formula; case; method; remark; core-level Al 2p3/2 binding energy (from the vacuum level of the adsorbate-free surface, calibrated to one measured line) [eV]
OH-terminated α-cristobalite SiO2(101) bearing 4.9 single Si–OH groups per square nanometer; Al atom (bonded to 3 F, and to O of the surface) of intact adsorbed AlF3, coverage 0.61 per nm²; HSE06 ΔSCF on r²SCAN+rVV10 geometries; "its lab check passed, but had no case like this; its calibration, in a metal, may not carry over"; 81.21